DFT results

| Crystal | Space group | Method | Volume per atom [A^3/atom] |
|---|---|---|---|
| Na8UO6 | R-3 | r2SCAN+rVV10 | 17 |
| monoclinic CrP2 | C2/m | DFT (r2SCAN) | 13 |